First-principles data

compound; space group; functional; average distance from Mn to its 10 nearest neighbors [Å]; average distance from W to its 10 nearest neighbors [Å]
MnW3B8; Pm; r2SCAN meta-GGA; 2.322; 2.337